Simulation summary

DFT-PBEsol predicts that trigonal ordered Zr0.75Hf0.25Al2 (space group P3m1, no. 156) (remark: doubtful) has a phonon-limited basal-plane resistivity at 300 K of 43.20 μΩ-cm, a phonon-limited electrical resistivity ρ_c at 300 K of 39.84 μΩ-cm, an electron-phonon coupling strength λ of 0.170 and a mean free path l_e of conduction electrons at 300 K of 10.32 nm.

DFT-PBEsol gives orthorhombic YNi3Si2 (space group Cmmm, no. 65) a heat of formation of -0.76 eV per atom.